Calculations on substitutional P at the Rh site of the Σ5 (310)[001] symmetric tilt grain boundary in CsCl-type RhAl (segregation site: most open Rh, boundary area per solute atom = 0.84 nm²) with r²SCAN (remark: not checked against measurements; the solute relaxes over 1 Å off that site) yield an energy of the segregated solute minus that of the solute on a substitutional site in bulk RhAl of -2.41 eV.
Calculations on gaseous Mo(NtBu)2Me2 (name: bis(tert-butylimido)dimethylmolybdenum) with PBE0-D3(BJ)//ωB97X-D3(BJ) (remark: not checked against measurements) yield a vertical ionization energy of 7.99 eV, an IP_ad of 7.47 eV, a vertical EA of 0.16 eV, an AEA of 0.78 eV and an E(neutral) − E(anion) at the anion's equilibrium geometry of 1.34 eV.